DFT results

Calculations on CaLaGa3O7 (Cmm2) with HSE06 yield a ΔH_f of -2.53 eV per atom. With r²SCAN+rVV10, we obtain for copper rhodium tin sulfide (CuRhSnS4) (P4122) a ΔH_f of -0.62 eV per atom. With r²SCAN, we obtain for Fe2Co3Ga intermetallic (P-3m1) a ΔH_f of -0.25 eV per atom. Calculations on sodium palladium arsenide (NaPd6As4) (P-6m2) with r²SCAN yield a ΔH_f of -0.42 eV per atom. With r²SCAN, we obtain for TiPtGa intermetallic (P63/mmc) a ΔH_f of -0.89 eV per atom. With r²SCAN+rVV10, we obtain for La4CoBi2 (I4/mmm) a ΔH_f of -0.78 eV per atom. Calculations on Zr2ZnN (P63/mmc) with r²SCAN yield a ΔH_f of -1.07 eV per atom. Calculations on Ta4Nb7O28PF4 (Cmm2) with HSE06 yield a ΔH_f of -2.75 eV per atom. Calculations on SrSn3Se4 (Pm) with r²SCAN yield a ΔH_f of -0.90 eV per atom. With LDA, we obtain for niobium iridium germanide (NbIrGe) (Pnma) a ΔH_f of -0.58 eV per atom. With r²SCAN, we obtain for yttrium nickel boride (Y3Ni19B10) (C2/m) a ΔH_f of -0.43 eV per atom. Calculations on LaMn3Cr4O12 (Im-3) with r²SCAN+U yield a ΔH_f of -2.48 eV per atom.